With PBEsol, we obtain for a (111)-oriented SrTiO$_3$/BaZrO$_3$ perovskite superlattice (alternating 1 and 1 cation layers, stress-free, space group P1, pseudocubic axes with a ≤ b ≤ c) (remark: not checked against measurements; its symmetry isn't settled; omits the quantum motion that keeps real SrTiO3 non-polar) a polar displacement parallel to a averaged over titanium sites of 0.000 Å, a polar displacement parallel to b averaged over titanium sites of 0.003 Å, an avg. Ti polar shift ∥ c of 0.000 Å and a point-charge polarization with formal ionic charges of 0.5 μC/cm².

With PBE0-D3(BJ)//ωB97X-D3(BJ), we obtain for the gas-phase ion-pair formation e⁻ + Te(NEt2)(OH) → Te(NEt2)⁺ + OH⁻ + e⁻ (remark: not checked against measurements; a ground state's spin is unsure) a thermodynamic threshold (T = 0 K) of 8.29 eV.

With rev-vdW-DF2, we obtain for the reaction Ti(CH3CH(CH3)O)4* → Ti(CH3CH(CH3)O)3(CH3C(CH3)O)* + H* on Si-terminated C54-TiSi2(111) precovered with 7.7 Cl per nm² (lateral cell area: 1.82 nm²) (remark: this method missed its lab check on clean surfaces' barriers; the surface itself rearranges; an adsorbed state may be short-lived; the layer rearranges into a higher form than its reference, and a lower one may exist; may include a further rebuilding of the surface) an activation energy from the adsorbed reactant of 1.41 eV.

With optB88-vdW//rev-vdW-DF2, we obtain for the surface reaction CH$_2$CH(ads) → C$_2$H$_2$(ads) + H(ads) on RhAl(110) (Al/Rh termination, Al precoverage 15.8 nm⁻²) (lateral cell area: 1.01 nm²) (remark: the same calculation in rev-vdW-DF2 missed its lab check on clean surfaces' barriers) a change in transition-state energy from the clean surface, with both energies relative to the gas of 0.19 eV.

With PW6B95-D3(BJ)//ωB97X-D3(BJ), we obtain for the product complex of the gas-phase protolysis Ta((CH3)3CN)(N(CH3)2)3 + H2O2 → Ta((CH3)3CN)(N(CH3)2)2(OOH) + HN(CH3)2 (2S+1 = 1) (remark: not checked against measurements) a relative enthalpy ΔH at 298 K (isolated reactants taken as zero) of -124.1 kJ mol⁻¹.

Calculations on perovskite BaZrO$_3$ with 1 Zr replaced by Nb and 1 O by N in a supercell of 8 formula units (zero-stress geometry in P4, lowest-energy atomic arrangement found, axes chosen so that a$_{pc}$ ≤ b$_{pc}$ ≤ c$_{pc}$) with LDA (remark: the same calculation in r2SCAN+rVV10 missed its lab check) yield a frequency of the soft mode polarized along a of 106 cm⁻¹, a soft phonon frequency for polarization along b of 106 cm⁻¹, an ω$_{soft}$ (E ∥ c) of 113 cm⁻¹, a relative contribution of the soft mode to the lattice dielectric constant along a of 0.11, a soft-mode share of the b-axis lattice permittivity of 0.11 and a soft-mode fraction of the ionic dielectric tensor component ε$_{ion}$,cc of 0.11.

With RPBE, we obtain for Ta diffusion along the Σ7 (321)[-111] symmetric tilt grain boundary in fcc Rh (remark: the same calculation in r2SCAN missed its lab check) a relative stability of substitutional Ta (energy above the lowest-energy Ta state there) of 0.00 eV and a relative stability of the Ta_Rh–V_Rh pair (energy above the most stable Ta state there) of 0.89 eV.

Calculations on the metathesis reaction SiF(CH$_3$)$_3$ + Al(CH$_3$)$_3$ → Si(CH$_3$)$_4$ + Al(CH$_3$)$_2$F in the gas phase with r²SCAN-D4//ωB97X-D3(BJ) (remark: not checked against measurements) yield a ΔH$_{rxn}$ at 298 K of -43.3 kJ mol⁻¹.

Calculations on IrCl(CO)$_3$ + SiHCl$_3$ → Ir(SiCl$_3$)(CO)$_3$ + HCl (silylation, gas phase) with ωB97M-V//ωB97X-D3(BJ) (remark: not checked against measurements) yield a ΔH$_{rxn}$ at 298 K of 13.8 kJ mol⁻¹, a Gibbs free energy of the products relative to the reactants at 100 °C and 1 bar of 22.4 kJ mol⁻¹, a Gibbs free energy of the products relative to the reactants at 200 °C and 1 bar of 25.2 kJ mol⁻¹, a Gibbs free energy of the products relative to the reactants at 300 °C and 1 bar of 28.1 kJ mol⁻¹ and a Gibbs free energy of the products relative to the reactants at 400 °C and 1 bar of 30.9 kJ mol⁻¹.

With r2SCAN, we obtain for a Zn atom (bonded to 4 O; to 5 O without the defect; 2.72 Å from the defect) at interstitial H (charge -1; as a hydroxyl; nearest metals In at 2.5 Å, In at 2.6 Å, Zn at 2.6 Å, Zn at 2.7 Å and Zn at 2.7 Å) in amorphous In-Ga-Zn oxide (In:Ga:Zn = 3:1:2) (remark: such values missed their lab check; a learned potential made the glass; metals trap two of the electrons, and in HSE06 such forms are almost never as stable as charge +1; includes a lasting rearrangement of the glass) a C_Q (e²qQ/h) of ⁶⁷Zn of 17.5 MHz and an EFG asymmetry parameter η of 0.81.

With r2SCAN, we obtain for interstitial B in an amorphous HfO$_2$/amorphous SiO$_2$ stack between TiN(001) electrodes with 1.7 extra O per nm² (1.5 Å from the electrode's outer plane at interface 1 (with the amorphous HfO2), 8.6×10¹³ per cm²) (remark: one site in one model) a Bader electrons gained by the electrode from the defect of 1.68, a nearest-neighbour distance of the B atom (B–O) of 1.410 Å and a charge state of the B atom by Bader charge partitioning of 2.33 e.

With B3LYP-D4/C-PCM, we obtain for the second intermediate in the aqueous cleavage of the Si-O bond of Si(OSi(OH)3)2(OH)-OSi(OH)3 (a cluster model of SiO2) by H3PO4 (3 further explicit waters, etchant at 1 mol/L, associative path; at this point: adduct) a Si–O distance to the leaving group of 2.006 Å.